DFT results

CH<sub>2</sub> adsorbed on Si(100)-(2×1) with one OH and one H per dimer, all OH on the same side of the row, coverage 0.85 per nm², intact; r2SCAN+rVV10 (remark: at best metastable, as a reacted form is lower in r2SCAN+rVV10; a bond of the surface opens); slab deformation energy 2.88 eV; adsorbate contribution to the deformation energy 0.31 eV; interaction energy of the deformed adsorbate and surface -4.84 eV; nonlocal dispersion contribution to the adsorption energy -0.14 eV; ZPE change on adsorption 0.22 eV; ω<sub>max</sub> of the adsorbate (harmonic) 3074 cm^-1